Calculated properties

Task: estimate the VASP (r²SCAN) result for +0.6%-strained InP with Cd doping of 1.1×10¹⁵ cm⁻³.
Answer: binding energy E_b 42.1 meV and r_rms 2.42 nm